When Si on C's site near the interface of SiO2 on 4H-SiC(11-20) (3.7 Å into the 4H-SiC from interface 2, at a site bonded to 4 Si) is calculated with hybrid DFT (HSE06) (remark: one site in one model; shallow levels aren't counted; includes a wider rearrangement of the stack; its depth differs with its charge), the equilibrium defect charge at E_F − E_V = 0, referenced to the 4H-SiC valence band is 4 e and the q at E_F = E_CBM (4H-SiC) is 0.00 e.